Calculated properties

* Li4CdGa2 (space group R-3m): r2SCAN volumetric mass density 4.21 g/cm3, cohesive energy (E_coh) 2.16 eV/atom, electronic DOS g(E_F) 0.167 per eV per atom
* hexagonal GeSb2Te4 (space group R-3m): r2SCAN volumetric mass density 6.12 g/cm3, formation energy ΔE_cp relative to the most competing phases 18 meV/atom, cohesive energy (E_coh) 2.68 eV/atom [lab value: density = 6.467 g/cm³ (stable, layered, calculated from lattice parameters)]